Simulation summary

[r²SCAN on r²SCAN+rVV10 geometries] amorphous Al2O3 with a surface fluorine density of 7.2 nm⁻², intact adsorbed TaCl5, coverage 0.90 per nm² (remark: one small patch, and a learned potential made the glass; the surface is metastable, as it has a lower form; a bond of the surface opens): vacuum-level shift upon adsorption (vs. the adsorbate-free surface) = -0.12 eV
[r²SCAN on r²SCAN+rVV10 geometries] Si(100)-2×1 surface saturated with H–Si–Si–NH2 dimers, all oriented the same way within a row, intact adsorbed BCl3, coverage 0.85 per nm²: vacuum-level shift upon adsorption (vs. the adsorbate-free surface) = 0.54 eV
[r²SCAN on r²SCAN+rVV10 geometries] (101) surface of α-cristobalite SiO2 bearing 2.4 trimethylsiloxy and 2.4 OH groups per square nanometer, intact adsorbed acetic acid, coverage 0.61 per nm² (remark: one of several forms of this termination; at best metastable, as a reacted form is lower): vacuum-level shift upon adsorption (vs. the adsorbate-free surface) = -0.19 eV
[r²SCAN on r²SCAN+rVV10 geometries] HfO2(-111) (monoclinic, fluorinated, F coverage 18.3 nm⁻²), reacted AlMe3 (split into CH3Al (on F) and C2H6 (with no bond to the surface)), coverage 0.76 per nm² (remark: the surface is metastable, as it has a lower form; other products may be lower): vacuum-level shift upon adsorption (vs. the adsorbate-free surface) = -1.04 eV
[r²SCAN on r²SCAN+rVV10 geometries] β-Si3N4 (0001) facet functionalized with NH2 at 6.0/nm² and NH at 6.0/nm², reacted HCHO (turned into CH4NO (with NH2 from the slab, on Si)), coverage 0.67 per nm² (remark: other products may be lower): vacuum-level shift upon adsorption (vs. the adsorbate-free surface) = 0.26 eV